* InNbO4 (space group P2/c), -0.8% uniaxial strain along [100]: r2SCAN-L theoretical Eg 3.43 eV
* BeCdSnO4 (space group P-42c): r²SCAN theoretical Eg 1.53 eV
* InSe (space group P4_12_12): WC theoretical Eg 1.44 eV [experiment: InSe (γ (InSe-I)): band gap = 1.27 eV (298 K)]
* wurtz-kesterite Ag2ZnSiS4, ε_[001] = +1.5%, uniaxial: B3PW91 theoretical Eg 3.24 eV [experiment: unstrained Ag2ZnSiS4 (monoclinic, Pc): band gap = 3.28 eV (direct)]